{"compound": "Fm-3m RbBr(100) on R-3c IrF3(10-14), fit 2", "method": "r2SCAN+rVV10 with HSE06 band edges", "valence offset (film less substrate) [eV]": -1.87, "conduction offset (film less substrate) [eV]": 0.258}
{"compound": "tetragonal CuBSe₂(103)/tetragonal CuAlS₂(103) heterojunction", "method": "r2SCAN+rVV10 with HSE06 band edges", "valence offset (film less substrate) [eV]": 0.900, "conduction offset (film less substrate) [eV]": 0.109}
{"compound": "cubic FeSi(100)/cubic CdTe(100) heterojunction, fit 2", "method": "r2SCAN+rVV10 with HSE06 band edges", "valence offset (film less substrate) [eV]": -0.0352, "conduction offset (film less substrate) [eV]": 0.129}
{"compound": "trigonal CaZn₂P₂(0001)/hexagonal MoSe₂(0001) heterojunction", "method": "r2SCAN+rVV10 with HSE06 band edges", "valence offset (film less substrate) [eV]": 0.686, "conduction offset (film less substrate) [eV]": 0.782}
{"compound": "F-43m SiC(110) on I-42d CuInS2(110)", "method": "r2SCAN+rVV10 with HSE06 band edges", "valence offset (film less substrate) [eV]": -1.41, "conduction offset (film less substrate) [eV]": -0.370}
{"compound": "cubic CdSe(110)/ferroelectric orthorhombic HfO₂(110) heterojunction", "method": "r2SCAN+rVV10 with HSE06 band edges", "valence offset (film less substrate) [eV]": 2.01, "conduction offset (film less substrate) [eV]": -2.64}
{"compound": "cubic CaO(100)/wurtzite-derived Mg₂PN₃(100) heterojunction", "method": "r2SCAN+rVV10 with HSE06 band edges", "valence offset (film less substrate) [eV]": -1.44, "conduction offset (film less substrate) [eV]": -1.28}
{"compound": "cubic NbRuSb(110)/tetragonal HfO₂(100) heterojunction", "method": "r2SCAN+rVV10 with HSE06 band edges", "valence offset (film less substrate) [eV]": 3.65, "conduction offset (film less substrate) [eV]": -1.66}
{"compound": "cubic MgAl₂O₄(110)/orthorhombic Bi₂S₃(100) heterojunction", "method": "r2SCAN+rVV10 with HSE06 band edges", "valence offset (film less substrate) [eV]": -1.33, "conduction offset (film less substrate) [eV]": 4.31}
{"compound": "pyrite-type RuSe₂(100)/cubic PbSe(100) heterojunction", "method": "r2SCAN+rVV10 with HSE06 band edges", "valence offset (film less substrate) [eV]": -0.451, "conduction offset (film less substrate) [eV]": 0.464}
{"compound": "rhombohedral Al₄C₃(0001)/fluorite ThO₂(111) heterojunction", "method": "r2SCAN+rVV10 with HSE06 band edges", "valence offset (film less substrate) [eV]": 2.74, "conduction offset (film less substrate) [eV]": -1.15}
{"compound": "c-BN(110)/tetragonal La₂O₂Te(103) heterojunction", "method": "r2SCAN+rVV10 with HSE06 band edges", "valence offset (film less substrate) [eV]": -2.76, "conduction offset (film less substrate) [eV]": 0.413}
{"compound": "Fm-3m AgBr(100) on Fd-3m Ge(110), fit 4", "method": "r2SCAN+rVV10 with HSE06 band edges", "valence offset (film less substrate) [eV]": -1.15, "conduction offset (film less substrate) [eV]": 0.119}
{"compound": "orthorhombic SiSe₂(010)/cubic CdS(100) heterojunction", "method": "r2SCAN+rVV10 with HSE06 band edges", "valence offset (film less substrate) [eV]": -0.745, "conduction offset (film less substrate) [eV]": -0.198}
{"compound": "hexagonal WS₂(0001)/trigonal CaMg₂As₂(0001) heterojunction", "method": "r2SCAN+rVV10 with HSE06 band edges", "valence offset (film less substrate) [eV]": -1.02, "conduction offset (film less substrate) [eV]": -1.36}
{"compound": "orthorhombic KCuO₂(010)/tetragonal CuAlSe₂(101) heterojunction, fit 2", "method": "r2SCAN+rVV10 with HSE06 band edges", "valence offset (film less substrate) [eV]": 0.885, "conduction offset (film less substrate) [eV]": 1.52}